DFT results

Calculations on monoclinic β-Ga₂O₃ (C2/m) with 5.56% of the O atoms replaced by I (3.2×10²¹ cm⁻³) (periodic array of neutral dopants, site beside 3 Ga (1 of them tetrahedral), at the undoped r2SCAN lattice, no spin-orbit coupling) with r²SCAN (remark: not checked against measurements) yield a Fermi level above the conduction band edge (undoped host with as many electrons in jellium) of 1.909 eV. Calculations on substitutionally S-doped InAlP₂ (P-4m2, 1.56% of P sites, 3.4×10²⁰ cm⁻³) (ordered alloy, periodic array of neutral dopants, at the undoped r2SCAN lattice, no spin-orbit coupling) with TASK on r2SCAN geometries (remark: not checked against measurements) yield a Fermi level above the conduction band edge (undoped host with as many electrons in rigid bands) of 0.064 eV and a density of states at the Fermi level (undoped host with as many electrons in rigid bands) of 2.7e+21 per eV per cm³. With r²SCAN, we obtain for BAs (F-43m) with S on 3.12% of the As sites (1.1×10²¹ cm⁻³) (periodic array of neutral dopants, at the undoped r2SCAN lattice, no spin-orbit coupling) (remark: not checked against measurements) a Fermi level above the conduction band edge (undoped host with as many electrons in rigid bands) of 0.301 eV and a density of states at the Fermi level (undoped host with as many electrons in rigid bands) of 6.7e+21 per eV per cm³.